DFT results

1. double perovskite La2MgPtO6: the study of doping limits (r2SCAN, against HSE06's band edges) n-type doping limit below the conduction-band bottom 1.83 eV, p-type doping limit above the valence-band top 0.17 eV, lower doping limit 0.17 eV
2. AgPdTe4 in P-3m1: rev-vdW-DF2 energy of formation -0.15 eV per atom
3. ordered V4Ge0.5Si4.5As3 (0 0 1) in Cm: RPBE adsorption energy of H by RPBE -0.11 eV, adsorption energy of S by RPBE -0.52 eV, adsorption energy of H less that of S by RPBE 0.41 eV
4. Zr3Pt2C2 in R-3m: DFT (r2SCAN) density 10.51 g/cm³, cohesive energy 7.08 eV/atom, states at Fermi level 0.474 per eV per atom